We ran harmonic transition-state theory on RPBE//rev-vdW-DF2 on the decomposition of chemisorbed or physisorbed SiHF2 to surface-bound SiHF and F on Co/Si-terminated CoSi(100) and found that its log10 k_fwd (s⁻¹) at 200 °C is 5.2, its log10 k_fwd (s⁻¹) at 300 °C is 6.5, its log10 k_fwd (s⁻¹) at 400 °C is 7.4 and its log10 of the backward rate constant in site⁻¹ s⁻¹ at 300 °C and unit coverages is 10.8.
When Zn on Ga's site next to Zn on Ga's site in InGaZnO4 (P2/m) (Ga and Zn ordered in rows, charge 0, spin 1, about C2h symmetry, nucleus: Zn with 5 O at 1.96 to 2.20 Å, 2.04 Å from the atom with the most spin, mean of 4 alike) is calculated with DD-PBE0 on HSE06 geometries, the ⁶⁷Zn quadrupolar coupling constant C_Q is 15.0 MHz and the net unpaired spin inside the atomic Voronoi polyhedron is -0.001 electrons.
We ran HSE06 on r²SCAN geometries on a Zn atom (neighbours O at 1.94, 1.98, 2.09, 2.18 and 2.27 Å; nearest metal Ga at 2.94 Å; 7.83 Å from the defect) at an O vacancy holding one H (charge 0; as H on metal; the missing O was bonded to 1 Ga and 3 Zn; nearest metals Ga at 1.8 Å, Zn at 1.9 Å, Zn at 2.2 Å, Zn at 2.7 Å and Zn at 3.3 Å) in amorphous phase of In-Ga-Zn-O with 1:3:6 cation stoichiometry (remark: a learned potential made the glass; this form is never the stable one in HSE06) and found that its s-projected atomic spin population (PAW sphere) is 0.002 electrons, its l = 1 projected spin population in the atom's PAW augmentation sphere is 0.001 electrons and its d-orbital spin population in the atom's PAW sphere is 0.000 electrons.
When the gas-phase dissociative ionization e⁻ + SnMe(NH2)3 → SnMe(NH2)2⁺ + NH2 + 2 e⁻ is calculated with CCSD(T)//ωB97X-D3(BJ) (remark: not checked against measurements), the thermochemical threshold E_th(0 K) is 9.55 eV.